DFT (r2SCAN) predicts that w-GaN:Gd with Gd at 8.33% of cation sites ((0001) film, in-plane biaxial strain -3%, a single quasi-random Ga44Gd4N48 configuration) (remark: the same calculation in r2SCAN+rVV10 missed its lab check) has a basal-plane high-frequency permittivity ε∞,11, 3 ∥ c of 5.47 and an out-of-plane optical dielectric constant (parallel to c) of 5.84.
r2SCAN+rVV10 gives w-AlN:La with La at 16.7% of cation sites ((0001) film, in-plane biaxial strain +2%, a single quasi-random Al40La8N48 configuration) (remark: this method missed its lab check) a basal-plane high-frequency permittivity ε∞,11, 3 ∥ c of 5.16 and an out-of-plane optical dielectric constant (parallel to c) of 5.23.
DFT (r2SCAN) predicts that w-GaN:La with La at 16.7% of cation sites ((0001) film, in-plane biaxial strain +3%, a single quasi-random Ga40La8N48 configuration) (remark: the same calculation in r2SCAN+rVV10 missed its lab check) has a basal-plane high-frequency permittivity ε∞,11, 3 ∥ c of 6.43 and an out-of-plane optical dielectric constant (parallel to c) of 6.30.
r2SCAN+rVV10 gives w-ZnO:Mg with Mg at 50% of cation sites ((0001) film, in-plane biaxial strain -3%, a single quasi-random Zn24Mg24O48 configuration) (remark: this method missed its lab check) a basal-plane high-frequency permittivity ε∞,11, 3 ∥ c of 3.38 and an out-of-plane optical dielectric constant (parallel to c) of 3.50.
DFT (PBEsol) gives w-Al0.75Sc0.25N:Ga with Ga at 8.33% of cation sites ((0001) film, in-plane biaxial strain +1%, a single quasi-random Al32Sc12Ga4N48 configuration) (remark: the same calculation in r2SCAN+rVV10 missed its lab check) a basal-plane high-frequency permittivity ε∞,11, 3 ∥ c of 5.32 and an out-of-plane optical dielectric constant (parallel to c) of 5.61.
r2SCAN+rVV10 predicts that wurtzite GaN with Ca on 8.33% of the cation sites and Zr on 8.33% of the cation sites ((0001) film at +2% biaxial strain, one quasi-random Ga40Ca4Zr4N48 cell) (remark: this method missed its lab check) has a basal-plane high-frequency permittivity ε∞,11, 3 ∥ c of 5.88 and an out-of-plane optical dielectric constant (parallel to c) of 5.94.
r2SCAN+rVV10 predicts that w-GaN:La with La at 33.3% of cation sites ((0001) film, in-plane biaxial strain -2%, a single quasi-random Ga32La16N48 configuration) (remark: this method missed its lab check) has a basal-plane high-frequency permittivity ε∞,11, 3 ∥ c of 6.86 and an out-of-plane optical dielectric constant (parallel to c) of 6.99.
r2SCAN+rVV10 predicts that w-GaN:In with In at 16.7% of cation sites ((0001) film, in-plane biaxial strain +3%, a single quasi-random Ga40In8N48 configuration) (remark: this method missed its lab check) has a basal-plane high-frequency permittivity ε∞,11, 3 ∥ c of 6.06 and an out-of-plane optical dielectric constant (parallel to c) of 6.01.
DFT (PBEsol) gives w-Al0.75Sc0.25N:La with La at 16.7% of cation sites ((0001) film, in-plane biaxial strain 0%, a single quasi-random Al28Sc12La8N48 configuration) (remark: the same calculation in r2SCAN+rVV10 missed its lab check) a basal-plane high-frequency permittivity ε∞,11, 3 ∥ c of 6.25 and an out-of-plane optical dielectric constant (parallel to c) of 6.39.
DFT (r2SCAN) predicts that Ca-Si co-doped wurtzite AlN with 16.7% Ca and 16.7% Si on the cation sites ((0001) film, in-plane biaxial strain -1%, a single quasi-random Al32Ca8Si8N48 configuration) (remark: the same calculation in r2SCAN+rVV10 missed its lab check) has a basal-plane high-frequency permittivity ε∞,11, 3 ∥ c of 4.45 and an out-of-plane optical dielectric constant (parallel to c) of 4.59.
DFT-LDA gives Y-doped wurtzite AlN with Y on 8.33% of cation sites, filling adjacent (0001) planes one after another (Al44Y4N48 supercell, zero stress) (remark: the same calculation in r2SCAN+rVV10 missed its lab check) a basal-plane high-frequency permittivity ε∞,11, 3 ∥ c of 4.85 and an out-of-plane optical dielectric constant (parallel to c) of 4.93.
DFT-LDA predicts that w-AlN:B with B at 4.17% of cation sites (stress-free, Al46B2N48 SQS supercell, one configuration) (remark: the same calculation in r2SCAN+rVV10 missed its lab check) has a basal-plane high-frequency permittivity ε∞,11, 3 ∥ c of 4.49 and an out-of-plane optical dielectric constant (parallel to c) of 4.70.
r2SCAN+rVV10 gives wurtzite AlN with Ca on 8.33% of the cation sites and Ti on 8.33% of the cation sites ((0001) film at 0% biaxial strain, one quasi-random Al40Ca4Ti4N48 cell) (remark: this method missed its lab check) a basal-plane high-frequency permittivity ε∞,11, 3 ∥ c of 4.72 and an out-of-plane optical dielectric constant (parallel to c) of 4.99.
DFT (PBEsol) gives w-ZnO with Li at 8.33% of the metal sites and charge-balancing vacancies at 4.17% of the O sites (stress-free, Zn44Li4O46 SQS supercell, one configuration) (remark: the same calculation in r2SCAN+rVV10 missed its lab check) a basal-plane high-frequency permittivity ε∞,11, 3 ∥ c of 4.89 and an out-of-plane optical dielectric constant (parallel to c) of 5.10.
r2SCAN+rVV10 predicts that w-AlN:Sc with Sc at 33.3% of cation sites ((0001) film, in-plane biaxial strain +1%, a single quasi-random Al32Sc16N48 configuration) (remark: this method missed its lab check) has a basal-plane high-frequency permittivity ε∞,11, 3 ∥ c of 4.99 and an out-of-plane optical dielectric constant (parallel to c) of 5.25.
DFT (r2SCAN) gives wurtzite ZnO with Mg on 75% of the cation sites (stress-free, one quasi-random Mg36Zn12O48 cell) (remark: the same calculation in r2SCAN+rVV10 missed its lab check) a basal-plane high-frequency permittivity ε∞,11, 3 ∥ c of 3.06 and an out-of-plane optical dielectric constant (parallel to c) of 3.14.
DFT (r2SCAN) predicts that wurtzite Ga0.75Sc0.25N with Gd on 4.17% of the cation sites (stress-free, one quasi-random Ga34Sc12Gd2N48 cell) (remark: the same calculation in r2SCAN+rVV10 missed its lab check) has a basal-plane high-frequency permittivity ε∞,11, 3 ∥ c of 5.78 and an out-of-plane optical dielectric constant (parallel to c) of 5.89.
r2SCAN+rVV10 predicts that Mg-Zr co-doped wurtzite GaN with 16.7% Mg and 16.7% Zr on the cation sites (stress-free, Ga32Mg8Zr8N48 SQS supercell, one configuration) (remark: this method missed its lab check) has a basal-plane high-frequency permittivity ε∞,11, 3 ∥ c of 5.75 and an out-of-plane optical dielectric constant (parallel to c) of 5.91.
DFT-LDA predicts that w-AlN:In with In at 16.7% of cation sites ((0001) film, in-plane biaxial strain 0%, a single quasi-random Al40In8N48 configuration) (remark: the same calculation in r2SCAN+rVV10 missed its lab check) has a basal-plane high-frequency permittivity ε∞,11, 3 ∥ c of 4.87 and an out-of-plane optical dielectric constant (parallel to c) of 5.10.
DFT-LDA predicts that Ca-Si co-doped wurtzite Al0.67Sc0.33N with 2.08% Ca and 2.08% Si on the cation sites (stress-free, Al30Sc16SiCaN48 SQS supercell, one configuration) (remark: the same calculation in r2SCAN+rVV10 missed its lab check) has a basal-plane high-frequency permittivity ε∞,11, 3 ∥ c of 5.39 and an out-of-plane optical dielectric constant (parallel to c) of 5.68.
DFT (r2SCAN) gives w-Al0.67Sc0.33N with Be at 12.5% of the metal sites and charge-balancing vacancies at 4.17% of the N sites (stress-free, Al26Sc16Be6N46 SQS supercell, one configuration) (remark: the same calculation in r2SCAN+rVV10 missed its lab check) a basal-plane high-frequency permittivity ε∞,11, 3 ∥ c of 5.04 and an out-of-plane optical dielectric constant (parallel to c) of 5.33.
DFT (r2SCAN) gives wurtzite Al0.75Sc0.25N doped with Zr (6.25% of cation sites), charge-compensated by cation vacancies (2.08% of cation sites) ((0001) film, in-plane biaxial strain +1%, a single quasi-random Al32Sc12Zr3N48 configuration) (remark: the same calculation in r2SCAN+rVV10 missed its lab check) a basal-plane high-frequency permittivity ε∞,11, 3 ∥ c of 5.04 and an out-of-plane optical dielectric constant (parallel to c) of 5.33.
DFT (r2SCAN) gives w-Al0.67Sc0.33N:In with In at 4.17% of cation sites (stress-free, Al30Sc16In2N48 SQS supercell, one configuration) (remark: the same calculation in r2SCAN+rVV10 missed its lab check) a basal-plane high-frequency permittivity ε∞,11, 3 ∥ c of 5.03 and an out-of-plane optical dielectric constant (parallel to c) of 5.29.
r2SCAN+rVV10 predicts that wurtzite AlN with In on 8.33% of the cation sites ((0001) film at -1% biaxial strain, one quasi-random Al44In4N48 cell) (remark: this method missed its lab check) has a basal-plane high-frequency permittivity ε∞,11, 3 ∥ c of 4.35 and an out-of-plane optical dielectric constant (parallel to c) of 4.57.
r2SCAN+rVV10 predicts that Mg-Hf co-doped wurtzite AlN with 8.33% Mg and 8.33% Hf on the cation sites ((0001) film, in-plane biaxial strain -3%, a single quasi-random Al40Mg4Hf4N48 configuration) (remark: this method missed its lab check) has a basal-plane high-frequency permittivity ε∞,11, 3 ∥ c of 4.46 and an out-of-plane optical dielectric constant (parallel to c) of 4.74.
r2SCAN+rVV10 gives w-ZnO ((0001) film, 0% epitaxial strain) (remark: this method missed its lab check) a basal-plane high-frequency permittivity ε∞,11, 3 ∥ c of 4.39 and an out-of-plane optical dielectric constant (parallel to c) of 4.45.
DFT (PBEsol) gives Li-In co-doped wurtzite ZnO with 4.17% Li and 4.17% In on the cation sites (stress-free, Zn44Li2In2O48 SQS supercell, one configuration) (remark: the same calculation in r2SCAN+rVV10 missed its lab check) a basal-plane high-frequency permittivity ε∞,11, 3 ∥ c of 5.29 and an out-of-plane optical dielectric constant (parallel to c) of 5.33.
DFT-LDA predicts that Zn-Hf co-doped wurtzite AlN with 8.33% Zn and 8.33% Hf on the cation sites ((0001) film, in-plane biaxial strain +2%, a single quasi-random Al40Zn4Hf4N48 configuration) (remark: the same calculation in r2SCAN+rVV10 missed its lab check) has a basal-plane high-frequency permittivity ε∞,11, 3 ∥ c of 4.98 and an out-of-plane optical dielectric constant (parallel to c) of 5.29.
DFT-LDA gives wurtzite Ga0.75Sc0.25N with La on 8.33% of the cation sites (stress-free, one quasi-random Ga32Sc12La4N48 cell) (remark: the same calculation in r2SCAN+rVV10 missed its lab check) a basal-plane high-frequency permittivity ε∞,11, 3 ∥ c of 6.55 and an out-of-plane optical dielectric constant (parallel to c) of 6.66.
DFT (r2SCAN) gives Zn-Zr co-doped wurtzite AlN with 12.5% Zn and 12.5% Zr on the cation sites (stress-free, Al36Zn6Zr6N48 SQS supercell, one configuration) (remark: the same calculation in r2SCAN+rVV10 missed its lab check) a basal-plane high-frequency permittivity ε∞,11, 3 ∥ c of 4.94 and an out-of-plane optical dielectric constant (parallel to c) of 5.19.
DFT-LDA predicts that w-Al0.75Sc0.25N:In with In at 4.17% of cation sites (stress-free, Al34Sc12In2N48 SQS supercell, one configuration) (remark: the same calculation in r2SCAN+rVV10 missed its lab check) has a basal-plane high-frequency permittivity ε∞,11, 3 ∥ c of 5.24 and an out-of-plane optical dielectric constant (parallel to c) of 5.50.
DFT-LDA predicts that wurtzite Al0.75Sc0.25N carrying Ca on the cation sublattice at 2.08% site occupancy and O on the anion sublattice at 2.08% site occupancy (stress-free, Al35Sc12CaN47O SQS supercell, one configuration) (remark: the same calculation in r2SCAN+rVV10 missed its lab check) has a basal-plane high-frequency permittivity ε∞,11, 3 ∥ c of 5.16 and an out-of-plane optical dielectric constant (parallel to c) of 5.39.